Calculated properties

r²SCAN+rVV10 run on Na6SrBr8 (Fm-3m) finished: E_form = -1.90 eV atom⁻¹
r²SCAN+U run on epsilon-TiO finished: E_form = -2.61 eV atom⁻¹ [experiment: TiO (phase not stated): formation enthalpy = -543 kJ/mol (298 K)]
DFT-r2SCAN run on RuIr3O8 (Immm) finished: E_form = -1.02 eV atom⁻¹
DFT-r2SCAN run on TiNi6Pt4ZnAl8 (P4/mmm) finished: E_form = -0.77 eV atom⁻¹
r²SCAN+rVV10 run on Cd29In2Se24S8 (P-42m) finished: E_form = -0.72 eV atom⁻¹
HSE06+D3 run on CuInF6 (R-3) finished: E_form = -2.03 eV atom⁻¹
DFT-r2SCAN run on LiGaNb2O4 (P63/mmc) finished: E_form = -2.32 eV atom⁻¹
DFT-r2SCAN run on CaNd2Ga2O7 (Cc) finished: E_form = -2.95 eV atom⁻¹
r²SCAN+U run on wurtzite CoO (P63mc) finished: E_form = -1.23 eV atom⁻¹ [experiment: CoO (cubic, Fm-3m): formation enthalpy = -1.24 eV/atom (298 K)]
r²SCAN+rVV10 run on AlCl2 (Pnna) finished: E_form = -1.37 eV atom⁻¹
DFT-r2SCAN run on CaMg(CO3)2 (P-4n2) finished: E_form = -2.26 eV atom⁻¹ [experiment: CaMg(CO3)2 (dolomite, R-3): formation enthalpy = -2324.5 kJ/mol (298 K)]
r²SCAN+D4 run on V2(OH)2C (C2/m) finished: E_form = -1.23 eV atom⁻¹
DFT-r2SCAN run on Tl4PbU3O12 (Im-3m) finished: E_form = -2.39 eV atom⁻¹
DFT-r2SCAN run on MnW6O12 (R-3) finished: E_form = -1.99 eV atom⁻¹
r²SCAN+rVV10 run on KLuGa2S5 (P-4m2) finished: E_form = -1.37 eV atom⁻¹
r²SCANh run on PbBi3Ge5O14(AsO4) (P1) finished: E_form = -1.58 eV atom⁻¹